Simulation summary

Formula; Space group; Case; Theory; Remark; Energy of substitution [eV]
ZrRhSn; P-62c, No. 190; Ag_{Rh} (9-fold site), 1 in 12; r2SCAN meta-GGA; -; 2.44
anatase TiO2; I41/amd; Zn substituting for Ti, 1 in 10; PET-OMat-S (machine-learned potential); -; 8.58
Ba5Pt2In; Fmmm, No. 69; Cd_{In}, 1 in 4; r2SCAN meta-GGA; -; 0.64
InGa4AlP6; C2, No. 5; Sn_{In}, 1 in 4; r2SCAN meta-GGA; doubtful; 1.65
Na2SnBr4; Cmmm, No. 65; In_{Sn}, 1 in 4; DFT (PBEsol); -; 0.50
ordered Cd0.75Zn0.25S0.75Se0.25; Amm2, No. 38; In_{Cd} (next to 2 S and 2 Se), 1 in 12; r2SCAN+D4; doubtful: it includes the strain energy of another functional's geometry; 0.94
Ba2IrO4; I4/mmm, No. 139; F_{O} (next to 1 Ir), 1 in 20; SevenNet-l3i5 (machine-learned potential); -; -1.55
cinnabar-type mercury selenide; -; Ge_{Se}, 1 in 12; rev-vdW-DF2; -; 1.47
PtAg3; Pm-3m, No. 221; Zn_{Pt}, 1 in 8; vdW-DF2; doubtful: it includes the strain energy of another functional's geometry; -0.01
Rh3Pd; P4/mmm, No. 123; Ir_{Rh} (next to 12 Rh), 1 in 24; mBEEF; doubtful: it includes the strain energy of another functional's geometry; -0.18
Hg3ZnTe4; R3m; V substituting for Zn, 1 in 4; r2SCAN+rVV10; doubtful: it includes the strain energy of another functional's geometry; 0.72
UNi4Zn; F-43m, No. 216; Lu_{U}, 1 in 4; HSE06 hybrid DFT; -; -1.11
Mg3GaAlN4; Cc, No. 9; In_{Al}, 1 in 4; SevenNet-0 (machine-learned potential); -; 3.55
Mg2CdSe3; Cc, No. 9; As_{Se} (site 2 of 3), 1 in 18; r2SCAN+rVV10; doubtful: it includes the strain energy of another functional's geometry; 2.91
iron trigallide; P42/mnm, No. 136; Be_{Ga} (2-fold site), 1 in 24; SevenNet-l3i5 (machine-learned potential); -; 0.77
SrTa4O11; P6322, No. 182; Sb_{Ta} (site 1 of 2), 1 in 8; DFT (PBEsol); -; 5.26
arsenic monosulfide; P212121, No. 19; Cl_{S} (site 1 of 2), 1 in 16; rVV10; -; -0.12
inverse spinel magnesium indium oxide; Imma, No. 74; Ag_{Mg}, 1 in 4; r2SCAN-L; doubtful: it includes the strain energy of another functional's geometry; 6.19
AgCu4Al3; Pmma, No. 51; Pb_{Ag}, 1 in 4; DFT (PBEsol); doubtful; 1.76
Nb3Mo3CoAl; R3; Au substituting for Co, 1 in 4; PET-OMat-S (machine-learned potential); -; -0.08
Ta4W5; I4/mmm; Nb substituting for W (next to 8 W), 1 in 15; DFT-LDA; doubtful: it includes the strain energy of another functional's geometry; 0.10
D022 vanadium trialuminide; -; Pt_{Al} (site 1 of 2), 1 in 27; vdW-DF3-opt2; -; -0.14
SrCa2Zn2; P4/mbm, No. 127; Cd_{Zn}, 1 in 12; r2SCAN meta-GGA; -; -0.22
SrAg6F8; R-3, No. 148; Cl_{F} (7-fold site), 1 in 24; SevenNet-l3i5 (machine-learned potential); -; 1.22
Ca2BiAsO6; Cmc21, No. 36; Sb_{Bi}, 1 in 4; DFT-LDA; doubtful: it includes the strain energy of another functional's geometry; -0.21
ordered Zr0.5Ti0.5PdCuAl; P-4m2, No. 115; W_{Ti}, 1 in 4; PET-MAD-S 1.6 (machine-learned potential); -; 2.59
Na3NbS2Se2; Fmm2, No. 42; Bi_{Se}, 1 in 8; r2SCAN meta-GGA; doubtful: it includes the strain energy of another functional's geometry; 3.16
PdCr2Te4; I41/amd, No. 141; Pb_{Cr}, 1 in 8; r2SCAN meta-GGA; -; 1.05
FeSi-type PtAl; -; Ge_{Al}, 1 in 16; rVV10; doubtful: it includes the strain energy of another functional's geometry; 1.64
ordered Rb0.5K0.5Br0.5I0.5; P4/mmm, No. 123; S_{I}, 1 in 8; DFT (PBEsol); -; 2.75
BaCd2; Imma, No. 74; Rb_{Ba}, 1 in 8; r2SCAN meta-GGA; -; 1.06
Ba4Zr3O10; I4/mmm; Br substituting for O (site 3 of 4), 1 in 20; DFT (PBEsol); doubtful; 3.89